protolytic ligand substitution of RhCl(CO)2(g) with CH3CH(CH3)OH(g) that produces Rh(CH3CH(CH3)O)(CO)2(g) and releases HCl(g) by PBE0-D3(BJ)//ωB97X-D3(BJ) (remark: the same calculation in ωB97M-V missed its lab check on activation energies; the saddle lies below the separated products) → activation enthalpy at 298 K relative to the separated reactants on the singlet surface 20.4 kJ mol⁻¹